DFT results

rocksalt BP by GFN1-xTB (tight binding) → density of states within about 0.2 eV of the Fermi level 0.387 states/eV per atom, mean Fermi velocity 10.99 10⁵ m/s, energy relative to the zinc blende structure 958.1 meV/atom
SrAl₂Si₂ (space group P3̄m1) by SCAN → volume 23 Å³/atom
PdPt₂ (space group Immm) by PET-OMat-S (machine-learned potential) → volume 15 Å³/atom
diamond cubic Si (space group Fd-3m) by HSE06@PBE → theoretical smallest direct gap 3.299 eV; vs lab value: smallest direct gap 3.45 eV (low temperature)
Al2AsSb (space group R3m) by r²SCAN+rVV10 → volume 26 Å³/atom
HfSnSe4 (space group Cmmm) by r2SCAN → density of states within about 0.2 eV of the Fermi level 0.151 states/eV per atom
Ga₂PAs (space group Pmn2₁), +0.8% strain applied along the [010] axis by GFN1-xTB (tight binding) → volume 23 Å³/atom
SbNbSe₄ (space group Cmmm) by SevenNet-0 (machine-learned potential) → lowest optical phonon at the zone centre (negative if imaginary) -51.64 cm⁻¹
InPtAgGa (space group F-43m) by MACE-MPA-0 (machine-learned potential) → lowest optical phonon at the zone centre (negative if imaginary) 31.64 cm⁻¹
NbP (space group I4₁md), +1.5% isotropic strain within the (100) plane by PBEsol → energy relative to the unstrained cell 6.334 meV/atom, mean in-plane stress, positive in tension 4.447 GPa
KCo2In9 (space group P6/mmm), at 1 GPa by PBE → lowest optical phonon at the zone centre (negative if imaginary) 29.05 cm⁻¹
In₃GaSe₃S (space group P3m1) by PET-OMat-S+D3(BJ) (machine-learned potential) → volume 27 Å³/atom
Ga₃Al₂Sb₅ (space group R3m), +3% isotropic strain within the (0001) plane by PET-MAD-S 1.6 (machine-learned potential) → volume 30 Å³/atom
ZrNbMn (space group Imma) by PBE → longest distance from Nb to its first shell of neighbours 3.097 Å
YGaN₂ (space group P3m1), same cell size and shape as InGaN₂ by r2SCAN → theoretical band gap 1.7 eV
CuO (space group P42/mmc) by PBE → lattice constant a 2.948 Å, lattice constant c 5.160 Å, density 5.891 g/cm³, mean distance to the nearest neighbour 1.959 Å; vs lab value: CuO (tenorite, C2/c): density 6.508 g/cm³ (299 K)